Task: estimate the r2SCAN+rVV10 with HSE06 band edges result for a H vacancy in monoclinic C₇H₇LiO₄ (space group P2₁/c) (4e (0.29, 0.58, 0.42), μ_i from equilibrium with the host's decomposition phases).
Answer: defect formation energy ΔH_D,q (q = +1, E_F = E_V) 2.61 eV, defect formation energy ΔH_D,q (q = 0, E_F = E_V) 2.29 eV and defect formation energy ΔH_D,q (q = -1, E_F = E_V) 4.03 eV

Task: estimate the r2SCAN with HSE06 band edges result for Er on the Na site in rhombohedral NaErS₂ (space group R3̄m) (growth conditions most conducive to defect formation) (remark: further charges may be stable).
Answer: defect formation energy ΔH_D,q (q = +2, E_F = E_V) -5.23 eV, defect formation energy ΔH_D,q (q = +1, E_F = E_V) -2.18 eV and defect formation energy ΔH_D,q (q = 0, E_F = E_V) 1.03 eV